Calculated properties

Co2Br5Cl in Amm2 by HSE06 (remark: doubtful: it includes the strain energy of another functional's geometry) → CoCl₃–CoBr₃ mixing energy (P63/mcm endmembers as reference) 0.603 meV atom⁻¹